Calculated properties

[r2SCAN] Si: silicon with 3 O added, structure 44a588: E − E_initial = -0.73 eV